DFT results

P63/mmc Co(0001) on P63mc CdS(0001)A
functional: r²SCAN+rVV10 with HSE06 band edges
remark: this method failed a lab check: a barrier's change between two metals on one substrate
electron barrier: 0.798 eV
hole barrier: 1.39 eV

Fm-3m Pt(111) on Aea2 Si2CN4(100)
functional: r²SCAN+rVV10 with HSE06 band edges
remark: this method failed a lab check: a barrier's change between two metals on one substrate
electron barrier: 3.68 eV
hole barrier: 2.08 eV

Al₅C₃N(0001) (P6₃/mmc) with a TiGe₂(010) (Fddd) overlayer
functional: r²SCAN+rVV10 with HSE06 band edges
remark: this method failed a lab check: a barrier's change between two metals on one substrate
electron barrier: 1.07 eV
hole barrier: 1.23 eV

SrTiO₃(110) (Pm-3m) with a V₃Si(110) (Pm-3n) overlayer
functional: r²SCAN+rVV10 with HSE06 band edges
remark: this method failed a lab check: a barrier's change between two metals on one substrate
electron barrier: 0.0819 eV
hole barrier: 3.25 eV

InSb(110) (F-43m) with a MoB(001) (I4₁/amd) overlayer
functional: r²SCAN+rVV10 with HSE06 band edges
remark: this method failed a lab check: a barrier's change between two metals on one substrate
electron barrier: -0.472 eV
hole barrier: 0.561 eV

ZrO₂(110) (Pca2₁) with a Pd(111) (Fm-3m) overlayer
functional: r²SCAN+rVV10 with HSE06 band edges
remark: this method failed a lab check: a barrier's change between two metals on one substrate
electron barrier: 2.73 eV
hole barrier: 2.77 eV

TaRuSb(110) (F-43m) with a BaPd(010) (Cmcm) overlayer
functional: r²SCAN+rVV10 with HSE06 band edges
remark: this method failed a lab check: a barrier's change between two metals on one substrate
electron barrier: 0.712 eV
hole barrier: 0.535 eV

TaN/AlGaAs₂(110) metal-semiconductor junction
functional: r²SCAN with HSE06 band edges
remark: this method failed a lab check: a barrier's change between two contacts on one III–V crystal; this method failed a lab check: a barrier's change between two nitrides or other such compounds on Si or Ge
electron barrier: 0.513 eV
hole barrier: 1.23 eV

As₂Te₃(100) (C2/m) with a Ti₂AlC(0001) (P6₃/mmc) overlayer
functional: r²SCAN+rVV10 with HSE06 band edges
remark: this method failed a lab check: a barrier's change between two metals on one substrate
electron barrier: 0.564 eV
hole barrier: 0.101 eV

Sn/Ge(100) metal-semiconductor junction
functional: r²SCAN with HSE06 band edges
electron barrier: 0.676 eV
hole barrier: -0.0238 eV

InGaP₂(001) (P-4m2) [zincblende (100)] with a MoN(10-10) (P6₃mc) overlayer
functional: r²SCAN+rVV10 with HSE06 band edges
remark: this method failed a lab check: a barrier's change between two metals on one substrate
electron barrier: 1.11 eV
hole barrier: 0.668 eV

PtTe₂/single-layer WSi₂N₄ junction
functional: r²SCAN+rVV10 with HSE06 band edges
remark: this method failed a lab check: a barrier's change between two contacts, against spectra
electron barrier: 1.38 eV
hole barrier: 1.32 eV

Ca₃SnO(110) (Pm-3m) with a Li(110) (Im-3m) overlayer
functional: r²SCAN+rVV10 with HSE06 band edges
remark: this method failed a lab check: a barrier's change between two metals on one substrate
electron barrier: 0.281 eV
hole barrier: -0.0404 eV

CoAsS(010) (Pca2₁) with a Cu(100) (Fm-3m) overlayer
functional: r²SCAN+rVV10 with HSE06 band edges
remark: this method failed a lab check: a barrier's change between two metals on one substrate
electron barrier: 0.750 eV
hole barrier: 1.03 eV

Pnma Pd3B(010) on P63/mmc MoSe2(0001)
functional: r²SCAN+rVV10 with HSE06 band edges
remark: this method failed a lab check: a barrier's change between two metals on one substrate
electron barrier: 0.414 eV
hole barrier: 0.987 eV

TlInTe₂(100) (I4/mcm) with an AlB₂(10-11) (P6/mmm) overlayer
functional: r²SCAN+rVV10 with HSE06 band edges
remark: this method failed a lab check: a barrier's change between two metals on one substrate
electron barrier: 0.0293 eV
hole barrier: 0.883 eV